First-principles data

## BN [F$\bar{4}$3m], interstitial Na atom (Na$_\text{i}$)
DFT (r2SCAN) results
remark: this charge state isn't settled
QTAIM charge of the Na atom with the defect in the -1 charge state: 0.76 e